r2SCAN+rVV10 run on 5-fold site on the ScF₃(100) surface, reaction Sc(C2H5)* + F* + Zn(C2H5)2(g) → Sc(C2H5)2* + ZnF(C2H5)(g) at a top Sc atom (originally bonded to 5 F), cell area 1.62 nm² (remark: not checked against measurements; includes a rearrangement of the surface) finished: reaction energy of the ligand's uptake = 1.08 eV